First-principles data

[r2SCAN] alpha-quartz SiO2, pair made of Ga substituting for Si and C substituting for Si, charge state -1 (remark: such values missed their lab check): defect-induced change in the 1s binding energy of one oxygen atom 2.9 Å from the center of the defect (initial-state model, relative to the perfect crystal) = -1.81 eV, defect-induced change in the 2p binding energy of one silicon atom 3.2 Å from the center of the defect (initial-state model, relative to the perfect crystal) = -0.50 eV, defect-induced change in the 1s binding energy of one oxygen atom 3.3 Å from the center of the defect (initial-state model, relative to the perfect crystal) = -0.95 eV, defect-induced change in the 2p binding energy of one silicon atom 3.5 Å from the center of the defect (initial-state model, relative to the perfect crystal) = -0.47 eV, defect-induced change in the 2p binding energy of one silicon atom 3.6 Å from the center of the defect (initial-state model, relative to the perfect crystal) = -1.31 eV, defect-induced change in the 2p binding energy of one silicon atom 3.8 Å from the center of the defect (initial-state model, relative to the perfect crystal) = -0.53 eV
[r2SCAN] m-HfO2, interstitial C, charge state +4 (remark: such values missed their lab check): oxygen 1s initial-state chemical shift in binding energy, referenced to the perfect lattice, for the atom with the 4th highest value among 4 distinct kinds lying 1.4 Å from the centre of the defect = 2.31 eV, initial-state O 1s core-level shift (CLS, binding-energy scale) from the perfect lattice for one atom in the shell 1.4 Å from the defect center, ranked 3rd of the shell's 4 site classes by decreasing value = 2.37 eV, oxygen 1s initial-state chemical shift in binding energy, referenced to the perfect lattice, for the atom with the 2nd highest value among 4 distinct kinds lying 1.4 Å from the centre of the defect = 2.55 eV, initial-state O 1s ΔBE referenced to the defect-free host (1 atom, distance to defect center 1.4 Å, algebraic maximum over 4 nonequivalent sites at that distance) = 2.68 eV, initial-state O 1s core-level shift (CLS, binding-energy scale) from the perfect lattice for one atom in the shell 2.9 Å from the defect center, ranked 3rd of the shell's 3 site classes by decreasing value = 0.59 eV, oxygen 1s initial-state chemical shift in binding energy, referenced to the perfect lattice, for the atom with the 2nd highest value among 3 distinct kinds lying 2.9 Å from the centre of the defect = 0.69 eV
[r2SCAN] ordered Hf0.5Zr0.5O2 (space group #7), pair made of N substituting for O and Mg substituting for Hf, ferroelectric orthorhombic phase with alternating (001) planes of Hf and Zr, q = +3, at the O site neighboring 2 Hf at 2.04–2.13 Å and 1 Zr at 2.17 Å (remark: such values missed their lab check): defect-induced change in the 1s binding energy of one oxygen atom 1.3 Å from the center of the defect (initial-state model, relative to the perfect crystal) = 4.55 eV, defect-induced change in the 1s binding energy of one oxygen atom 1.5 Å from the center of the defect (initial-state model, relative to the perfect crystal) = 4.32 eV, defect-induced change in the 1s binding energy of one oxygen atom 2.2 Å from the center of the defect (initial-state model, relative to the perfect crystal) = 0.22 eV, defect-induced change in the 1s binding energy of one oxygen atom 2.5 Å from the center of the defect (initial-state model, relative to the perfect crystal) = 0.27 eV, defect-induced change in the 1s binding energy of one oxygen atom 3.1 Å from the center of the defect (initial-state model, relative to the perfect crystal) = 0.43 eV, oxygen 1s initial-state chemical shift in binding energy, referenced to the perfect lattice, for the atom with the 4th highest value among 4 distinct kinds lying 3.2 Å from the centre of the defect = -0.04 eV
[r2SCAN] monoclinic ZrO2, pair made of Si substituting for Zr and F substituting for O, defect charge +1, O site with CN = 3, host d(O–Zr) = 2.05–2.16 Å (remark: such values missed their lab check): defect-induced change in the 1s binding energy of one oxygen atom 1.9 Å from the center of the defect (initial-state model, relative to the perfect crystal) = 0.46 eV, defect-induced change in the 1s binding energy of one oxygen atom 2.0 Å from the center of the defect (initial-state model, relative to the perfect crystal) = 0.32 eV, defect-induced change in the 1s binding energy of one oxygen atom 2.1 Å from the center of the defect (initial-state model, relative to the perfect crystal) = 0.18 eV, defect-induced change in the 1s binding energy of one oxygen atom 2.3 Å from the center of the defect (initial-state model, relative to the perfect crystal) = 0.14 eV, defect-induced change in the 1s binding energy of one oxygen atom 2.6 Å from the center of the defect (initial-state model, relative to the perfect crystal) = -0.45 eV, defect-induced change in the 1s binding energy of one oxygen atom 3.0 Å from the center of the defect (initial-state model, relative to the perfect crystal) = 0.64 eV